Computed values

| Crystal | Case | Functional | Remark | Upper-limit estimate of log10(k∞ / s⁻¹) at T = 200 °C | Upper-limit estimate of log10(k∞ / s⁻¹) at T = 300 °C | Upper-limit estimate of log10(k∞ / s⁻¹) at T = 400 °C |
|---|---|---|---|---|---|---|
| gas-phase reaction Bi(OH)3 → Bi(OH)2 + OH | - | a collision-limit estimate on PBE0-D3(BJ) | not checked against measurements | -17.1 | -10.9 | -6.6 |
| gas-phase reaction [BeBr2]2 → 2 BeBr2 | - | a collision-limit estimate on r2SCAN-D4//PBE0-D3(BJ) | not checked against measurements | 6.2 | 8.1 | 9.5 |
| gas-phase reaction WOF4(PH3) → WOF4 + PH3 | - | a collision-limit estimate on ωB97M-V//PBE0-D3(BJ) | not checked against measurements | 11.6 | 12.3 | 12.9 |
| gas-phase reaction InBr3(NCMe) → InBr3 + MeCN | NCMe: acetonitrile | a collision-limit estimate on CCSD(T)//PBE0-D3(BJ) | not checked against measurements | 8.1 | 9.7 | 10.8 |
| gas-phase reaction [Pb(OiPr)2]2 → 2 Pb(OiPr)2 | - | a collision-limit estimate on ωB97M(2)//PBE0-D3(BJ) | not checked against measurements | 1.6 | 5.0 | 7.5 |
| the gas-phase reaction In(NMe2)2(OH) → In(NMe2)2 + OH | - | a collision-limit estimate on r2SCAN-D4//PBE0-D3(BJ) | not checked against measurements | -18.3 | -12.1 | -7.6 |
| gas-phase reaction SiMe3(SiH3) → SiMe2(SiH3) + Me | - | a collision-limit estimate on ωB97M(2)//PBE0-D3(BJ) | not checked against measurements | -22.4 | -15.2 | -10.2 |
| gas-phase reaction SiMe3Br → SiMe3 + Br | - | a collision-limit estimate on r2SCAN-D4//PBE0-D3(BJ) | not checked against measurements | -28.3 | -20.4 | -14.9 |